Calculations on rhombohedral K3Bi3MnSe8 (No. 166) with r²SCAN+rVV10 yield a principal component of the electric field gradient at the potassium site of -1.99 ×10²¹ V/m², an EFG asymmetry parameter η at the K site of 0.40, a modulus of the potassium nuclear quadrupole coupling e²Qq/h of 2.91 MHz, a highest K NQR frequency of 1.49 MHz, a principal component of the electric field gradient at the bismuth site of 4.75 ×10²¹ V/m² and an EFG asymmetry parameter η at the Bi site of 0.23.
Calculations on monoclinic Ag2PbMnBr8 (No. 10) with r²SCAN+U+rVV10 yield an average Bader volume per Ag atom of 18.6 Å³, an average Bader volume per Pb atom of 23.1 Å³, an average Bader volume per Mn atom of 12.0 Å³ and an average Bader volume per Br atom of 33.7 Å³.
Calculations on cubic Sr12Pd6In (No. 204) with r2SCAN meta-GGA yield a principal component of the electric field gradient at the indium site of 0.00 ×10²¹ V/m².
Calculations on monoclinic Cs7Cu6F19 (No. 14) with r²SCAN+U yield an average Bader charge of Cs of 0.93 e, an average Bader charge of Cu of 1.40 e and an average Bader charge of F of -0.78 e.
Calculations on LaCo8Si5 (I4/mcm) with r2SCAN meta-GGA yield a ρλ product along the least favorable axis of 37.4 ×10⁻¹⁶ Ω m² and a transport spin polarization Pt of 95 %.
Calculations on monoclinic ZnCo4O8 (No. 12) with r²SCAN+U yield a theoretical minimum direct band gap of 1.43 eV.
Calculations on CuAu-ordered Ga0.5Al0.5N (No. 115) with GW (G0W0 from r²SCAN) yield a theoretical minimum direct band gap of 4.67 eV, a QP weight at the VBM of 0.79, a quasi-particle pole strength at the conduction band bottom of 0.83, a bandgap calculated with spin–orbit coupling (SOC) of 4.67 eV and a theoretical SOC-corrected minimum direct gap of 4.67 eV.
Calculations on cubic Sr6BiO8 (No. 225) with r2SCAN meta-GGA yield an unscreened intraband plasma energy of 1.23 eV, a lowest volume plasmon energy Ep of 0.61 eV, an onset of interband transitions of 2.40 eV, an extent of the optically clear region above the plasmon energy of 1.78 eV, a solar absorptance at zero transmittance of 89 % and a visible transmittance T_vis at a film thickness of 10 nm of 92 %.
With r2SCAN meta-GGA, we obtain for cubic Sr2RhZrO6 (No. 225) a principal component of the electric field gradient at the strontium site of 0.00 ×10²¹ V/m², a principal component of the electric field gradient at the rhodium site of 0.00 ×10²¹ V/m², a principal component of the electric field gradient at the zirconium site of 0.00 ×10²¹ V/m², a principal component of the electric field gradient at the oxygen site of 6.31 ×10²¹ V/m², an EFG asymmetry parameter η at the O site of 0.00 and a modulus of the oxygen nuclear quadrupole coupling e²Qq/h of 3.91 MHz.
Calculations on monoclinic Tl2ZnCl2F2 (No. 12) with r²SCAN+rVV10 yield a mean atomic volume of 21 A^3/atom.
With r2SCAN meta-GGA, we obtain for YScZn2Sn2 (P63/mmc) a ρλ product along the least favorable axis of 75.7 ×10⁻¹⁶ Ω m².
With HSE06 hybrid DFT, we obtain for monoclinic C12H20CoN6O8S2 (No. 12) a theoretical energy gap of 2.6 eV.
With r2SCAN meta-GGA, we obtain for kingstonite (Rh3S4) (No. 12) an average Bader volume per Rh atom of 14.7 Å³ and an average Bader volume per S atom of 16.9 Å³.
With r²SCAN+rVV10, we obtain for monoclinic VTe3 (No. 14) a Pugh's ratio B/G of 1.76, a longitudinal wave speed cL of 2.93 km s⁻¹, a transverse sound velocity of 1.67 km s⁻¹, an average acoustic velocity of 1.85 km s⁻¹, a Debye temperature TD of 180 K and a minimum lattice contribution to the thermal conductivity of 0.37 W/m·K.
Calculations on triclinic K2InVF6 (No. 2) with r²SCAN+U yield an E above hull of 71 meV/atom and a mass density of 3.46 g cm⁻³.
Calculations on triclinic C12H12FN5O3 (No. 2) with r²SCAN+rVV10 yield an average Bader volume per C atom of 8.8 Å³, an average Bader volume per H atom of 4.0 Å³, an average Bader volume per O atom of 17.2 Å³, an average Bader volume per N atom of 15.1 Å³ and an average Bader volume per F atom of 14.8 Å³.